Calculated properties

Crystal & Symmetry & Functional & Result \\
\hline
RbCdBr$_{3}$ & P6$_{3}$/mmc & G0W0 with the Bethe-Salpeter equation (from r2SCAN) & calculated G0W0+BSE optical gap 4.50 eV; lowest zero-momentum exciton energy E$_{X}$ (G0W0/BSE) 4.50 eV; calculated electron–hole binding energy counted in the optical gap E$_{opt}$ 0.58 eV \\
Sr$_{3}$Fe$_{3}$O$_{8}$ & Cm & r2SCAN+U+rVV10 & net spin moment 0.29 μ_B/atom \\
Rb$_{2}$Y$_{2}$FeO$_{5}$ & P1 & r2SCAN+U & largest atom-resolved magnetic moment 3.33 μB; magnetisation μ$_{0M}$ 0.00 T; FM stabilisation energy against the most favourable competing order -53 meV per magnetic atom \\
LaEuScO$_{4}$ & I4mm & r²SCAN & density 6.55 g/cm^3; decomposition energy (negative if stable) 69 meV atom⁻¹; cohesive energy E$_{c}$ 6.61 eV/atom \\